Calculations on AlSiCN (space group No. 156) with evGW0 yield a theoretical energy band gap of 5.03 eV.

Calculations on the (20-1) surface plane of Hf4ON (space group No. 10) with r2SCAN+rVV10 yield a surface energy per unit area of 2.27 J/m2.

Calculations on SrMgCoP2O8 (space group No. 2) with r2SCAN+U yield an enthalpy of formation of -2.74 eV per atom.

Calculations on the (010) surface plane of MoTaCa2O6 (space group No. 11) with r2SCAN+U yield a surface energy per unit area of 1.37 J/m2.